Calculated properties

Q: What does r²SCAN+rVV10 give for the reaction Si-N + HF → Si-F + H-N of one molecule with one Si-N bond in hydrogenated amorphous silicon carbonitride (SiCN:H) with 39% H (modelled as Si36N22C28H54) (at one 1.72 Å bond picked as typical, with the attacked Si bonded to 3 N and 1 C, and the leaving N to 1 H and 2 Si at angles of 118° and 128° to the bond) (remark: not checked against measurements; the glass is a bond-switching model)?
A: The energy of the pre-reaction complex relative to the gas-phase molecule and the bare glass is -0.40 eV.

Q: What does r²SCAN on r²SCAN+rVV10 geometries give for the reaction Si-CH3 + HF → Si-F + CH4 of one molecule with one Si-CH3 bond in organosilicate glass (SiCOH) with two methyl groups to three Si (modelled as Si27C18O45H54) (at one 1.83 Å bond picked for a low transition state, with the attacked Si bonded to 3 O and 1 C, and the leaving C to 3 H and 1 Si at angles of 109°, 110° and 113° to the bond) (remark: not checked against measurements; the glass is a bond-switching model)?
A: The energy of the pre-reaction complex relative to the gas-phase molecule and the bare glass is -0.29 eV.